Simulation summary

When WK2Br4Cl2 [C2/m] is calculated with r²SCAN+U+rVV10, the 3p orbital population per K atom (occupied states) is 6.0, the VBM-referenced center of mass of the occupied K 3p partial DOS is -12.68 eV, the 5d orbital population per W atom (occupied states) is 4.3, the 4p orbital population per Br atom (occupied states) is 5.5, the VBM-referenced center of mass of the occupied Br 4p partial DOS is -2.02 eV and the 3p orbital population per Cl atom (occupied states) is 5.5.
We ran r²SCAN+rVV10 on ZnCs2P2Se6 [P-1] and found that its 44 component of the elastic stiffness tensor in Voigt notation is 9.1 GPa, its 55 component of the elastic stiffness tensor in Voigt notation is 6.6 GPa, its 66 component of the elastic stiffness tensor in Voigt notation is 4.4 GPa, its 14 component of the elastic stiffness tensor in Voigt notation is 3.6 GPa, its 15 component of the elastic stiffness tensor in Voigt notation is 2.0 GPa and its 16 component of the elastic stiffness tensor in Voigt notation is 0.2 GPa.
When Ni4Ca3Si4 [Immm] is calculated with DFT (r2SCAN), the unscreened plasma energy of the conduction electrons is 3.97 eV, the minimum unscreened plasma energy over polarizations is 2.66 eV, the energy of the lowest-lying plasmon is 15.04 eV, the plasmonic figure of merit −ε′/ε″ at 633 nm is 0.50, the solar absorptance αs (opaque) is 39 % and the visible transmittance T_vis at a film thickness of 10 nm is 40 %.
When GaCuAg2S4 [I-4] is calculated with DFT (r2SCAN), the ΔHf is -0.34 eV per atom.
We ran DFT (r2SCAN) on Zn2SrK2H8 [R-3m] and found that its Bader volume averaged over K sites is 19.9 Å3, its Bader volume averaged over Sr sites is 19.8 Å3, its Bader volume averaged over Zn sites is 16.1 Å3 and its Bader volume averaged over H sites is 11.1 Å3.
We ran r²SCAN+U+rVV10 shifted to the HSE06 gap on FeGeF4 [C2/c] and found that its direct optical absorption onset E_onset at 1 μm⁻¹ is 4.05 eV, its calculated onset–gap separation (E_onset − E_gap) is 0.43 eV, its direct optical absorption onset E_onset at 10 μm⁻¹ is 4.49 eV, its 589 nm absorption coefficient due to k-conserving transitions is 0.00 per μm and its ideal PCE at 0.5 μm absorber thickness (direct transitions only) is 0.1 %.
When SrCuMgP2O8 [P-1] is calculated with r²SCAN+U, the energy above the convex hull is 4 meV atom⁻¹ and the density is 4.03 g cm⁻³.
We ran DFT (r2SCAN) on Ir4Mg [I4/m] and found that its optical reflectivity R at 450 nm is 70 %, its optical reflectivity R at 550 nm is 67 %, its optical reflectivity R at 633 nm is 67 % and its optical reflectivity R at 650 nm is 67 %.